Calculated properties

When the reaction ZrBr3* → ZrBr2* + Br* on Si-terminated ZrSi2(021) (axes c < a < b) is calculated with optB88-vdW//rev-vdW-DF2 (remark: this method puts whole depositions too far uphill), the surface reaction energy ΔE, each adsorbate in its own cell is -0.05 eV.
We ran optB88-vdW//r2SCAN+rVV10 on the reaction N-H* + MoCl5 → N-MoCl4* + HCl at a full inhibitor layer of benzotriazole (bound by benzotriazole + NH2* → C6H4N3* + NH3; 3.4 per nm²) on NH<sub>2</sub>/NH-terminated amorphous Si<sub>3</sub>N<sub>4</sub> (4.3 NH<sub>2</sub>/nm², 4.3 NH/nm²) (1.16 nm² cell) (remark: not checked against measurements; its edge-sharing tetrahedra may be unusually reactive; one patch of a glass that a learned potential made; other bonds change too; the slab has a lower form) and found that its E(separated products) − E(separated reactants) is 0.61 eV.
We ran RPBE//rev-vdW-DF2 on H atom transfer from adsorbed CH<sub>3</sub>C(C)CH<sub>3</sub> to the Si-terminated TaSi<sub>2</sub>(10-12) surface, leaving CH<sub>3</sub>C(C)CH<sub>2</sub>* (remark: not checked against measurements; the surface itself rearranges) and found that its surface reaction energy ΔE, each adsorbate in its own cell is 0.04 eV.
When the reaction CF3C(O)2CHC(CF3)O* → CHC(CF3)O* + CF3C(O)O* on Ru(0001) is calculated with r2SCAN+rVV10//rev-vdW-DF2 (remark: not checked against measurements), the surface reaction energy ΔE, each adsorbate in its own cell is -0.66 eV.
We ran RPBE//rev-vdW-DF2 on MoO(OH)Cl<sub>2</sub>(a) + H(a) → MoOCl<sub>2</sub>(a) + H<sub>2</sub>O(a) on Mo<sub>3</sub>Si(110) (Si-terminated) (remark: this method puts whole depositions too far uphill) and found that its surface reaction energy ΔE, each adsorbate in its own cell is 0.03 eV.
We ran RPBE//r2SCAN+rVV10 on the reaction O-H* + O-Co(C5H5)* → (O)2Co* + CpH (later ligand exchange; following O-H* + CoCp2 → O-Co(C5H5)* + CpH; the grafted Co is bonded to one O and two OH of the surface) on hydroxylated α-Al2O3(0001), with 15.3 bridging OH per nm² (1.37 nm² cell) (remark: not checked against measurements; its electronic state is in doubt; the initial surface has a lower form; the reference surface isn't in its lowest form; the surface rearranged as it relaxed) and found that its E<sub>rxn</sub> to fully separated products is 1.71 eV, its ΔE<sub>rxn</sub> (separated products, best site found) is 1.29 eV and its E<sub>rxn</sub>, adsorbed final state, no desorption is 0.84 eV.
When splitting of CHCO* into co-products CH* and CO* on the (111) face of molybdenum is calculated with rev-vdW-DF2 (remark: not checked against measurements), the surface reaction energy ΔE, each adsorbate in its own cell is 0.27 eV.
We ran RPBE//rev-vdW-DF2 on the breakup of adsorbed Al(N(CH<sub>3</sub>)<sub>2</sub>)Cl into surface-bound AlCl and N(CH<sub>3</sub>)<sub>2</sub> fragments on the Al/Sc-terminated (111) face of Al<sub>3</sub>Sc (remark: this method puts whole depositions too far uphill) and found that its surface reaction energy ΔE, each adsorbate in its own cell is 0.30 eV.
We ran r2SCAN+rVV10 on the reaction O-[C4H12NSi]* + AlMe3 → O-AlMe2* + [C4H12NSi]Me (AlMe3 = trimethylaluminium) at a full inhibitor layer of bis(dimethylamino)dimethylsilane (bound by SiMe2(NMe2)2 + H* → SiC4H12N* + C2H7N; 2.1 per nm²) on amorphous SiO<sub>2</sub> surface with an OH density of 4.1 nm⁻² (1.45 nm² cell) (remark: not checked against measurements; one patch of a glass that a learned potential made; other bonds change too; the slab has a lower form) and found that its E(separated products) − E(separated reactants) is -1.07 eV.
When the reaction H2* + I* → HI* + H* on Al-terminated θ-CuAl2(001) is calculated with rev-vdW-DF2 (remark: not checked against measurements), the surface reaction energy ΔE, each adsorbate in its own cell is 1.34 eV.
We ran rev-vdW-DF2 on the reaction Ru(EtCp)2* + H* → Ru(EtCp)* + EtCpH* on Ru/Si-terminated CsCl-type RuSi(110) (EtCpH: 1-ethylcyclopentadiene) (remark: this method puts whole depositions too far uphill) and found that its surface reaction energy ΔE, each adsorbate in its own cell is -1.05 eV.
When the reaction Ti(N(CH3)2)2(NH2)Cl2* → Ti(N(CH3)2)2Cl2* + NH2* on N/Ti-terminated TiN(100) is calculated with r2SCAN+rVV10//rev-vdW-DF2 (remark: this method puts whole depositions too far uphill), the surface reaction energy ΔE, each adsorbate in its own cell is 0.39 eV.